Computed values

| crystal | space group | system | theory | remark | result | lab value |
|---|---|---|---|---|---|---|
| zinc-blende gallium arsenide | F4̄3m, No. 216 | As-site Si (Si(As)) | r2SCAN with HSE06 band edges + a hydrogenic model with r2SCAN's band mass | spin-orbit coupling matters here, and is left out; this method missed its lab check | transition level above valence band (0/-1) 0.03 eV; transition level below conduction band (0/-1) 1.33 eV | GaAs (F-43m): defect level above the valence band = 0.035 eV (for Si, acceptor, As site); GaAs (zincblende, F-43m): defect level above the valence band = 0.0345 eV (for Si, acceptor, As site) |
| [111] asymmetric tilt GB, 49.1°, (0 1 1̄)/(4̄ 5 1̄), in fcc Cu | - | - | r2SCAN | - | excess volume per area 0.22 Å; shortest Cu-Cu distance 2.29 Å | - |
| N_O in amorphous Ga-Zn oxide (Ga:Zn = 2:1) | - | O site originally coordinated by two Ga (1.83, 1.94 Å) and one Zn (2.09 Å), Fermi level at the CBM, referenced to ½N₂ and ½O₂ | r2SCAN | a learned potential made the glass; not checked against measurements, and a related check on crystals missed; a single hole may be bound too weakly; one site in one model | formation energy (charge 0) 4.68 eV | - |
| amorphous Al2O3 between Mo(110) electrodes with 6.2 more O per nm² | - | added Si atom (bonded to 4 O at 1.60 to 1.64 Å; 2.9 Å into the amorphous Al2O3 from the electrode's outer plane) at Si on Al's site (2.9 Å into the amorphous Al2O3 from the electrode's outer plane) in a stack | r2SCAN | one small model of the interface; the stack has a lower, rebuilt form; includes a wider rearrangement of the stack | Bader charge of Si (ground state) 3.33 e; gain of electrons on the atom with a core hole (in the bands within about 1 eV of the Fermi level) 0.03 | - |
| β-PtI2 | P21/c | - | rev-vdW-DF2 | not checked against measurements | harmonic free energy of formation at 200 °C (from solid Pt and I2 gas at 1 bar) -0.107 eV/atom; harmonic free energy of formation at 300 °C (from solid Pt and I2 gas at 1 bar) -0.054 eV/atom; harmonic free energy of formation at 400 °C (from solid Pt and I2 gas at 1 bar) -0.002 eV/atom | - |
| gaseous CF3CH2CF3 | - | name: 1,1,1,3,3,3-hexafluoropropane | binary-encounter-Bethe (BEB) theory on Hartree-Fock orbitals with an ωB97M-V threshold | not checked against measurements; its ionization threshold is unsure | total electron-impact ionization cross section at 200 eV 9.46 Å²; total electron-impact ionization cross section at 500 eV 6.38 Å²; total electron-impact ionization cross section at 1000 eV 4.09 Å² | - |
| H interstitial in amorphous In-Ga-Zn-O (In:Ga:Zn = 1:1:2) | - | - | HSE06 (relaxed in HSE06) | a learned potential made the glass; not checked against measurements; the RPA puts such levels lower in energy; some of its traps are shallow in r2SCAN, and may ionise in a larger cell | standard deviation over sites of the transition level (+1/-1) 0.23 eV; standard deviation over sites of the transition level (+1/-1, after any downhill hop at each charge) 0.23 eV | - |
| gas-phase dissociative ionization e⁻ + nPrNH2 → CH3CH2CH2NH⁺ (rearranged) + H + 2 e⁻ | - | parent molecule: propylamine | PBE0-D3(BJ)//ωB97X-D3(BJ) | - | thermochemical threshold energy at 0 K 9.29 eV | - |
| Cl–Tl pair (neutral atoms, isolated) | - | lowest electronic state found, unrestricted calculation | scalar-relativistic r2SCAN | - | net number of unpaired spins (2.2 Å apart) 0.00 | - |
| Pt (111), bare | - | trimethoxy(propyl)silane adsorbed, 1.07 nm² surface unit cell | optB88-vdW//r2SCAN+rVV10 | not checked against measurements; its electronic state is in doubt | molecular adsorption energy (negative if bound) -1.28 eV | - |
| α-cristobalite SiO2(101) with 4.9 single silanols per nm² | - | reaction O-Hf(NEtMe)3* + N2H4 → O-Hf(NEtMe)2(NHNH2)* + HNEtMe (co-reactant's ligand exchange; following O-H* + Hf(NEtMe)4 → O-Hf(NEtMe)3* + HNEtMe; the grafted Hf is bonded to one O and one OH of the surface), 1.63 nm² cell | ωB97M-V//r2SCAN+rVV10 | not checked against measurements | adsorption energy before reaction (negative if bound) -1.00 eV; reaction energy (from the separated reactants to the separated products, at the best site found) -0.24 eV | - |
| rock-salt TiN(001) / CsCl-type RuAl(110) junction | - | bottom-up sequence, lattice matching 4:3 (surface cells), largest strain 2.9%, in-plane rotation of close-packed rows 11° per successive crystal | PBEsol + Landauer transport | the same calculation in r2SCAN missed its lab check on sharp joins of pure metals; an idealized interface | specific resistance 2.00 fΩ m²; mean electron reflection probability (incident from the lower TiN) 68.3 %; mean electron reflection probability (incident from the upper RuAl) 73.8 %; Landauer conductance per area 0.3553 ×10¹⁵ S/m² | - |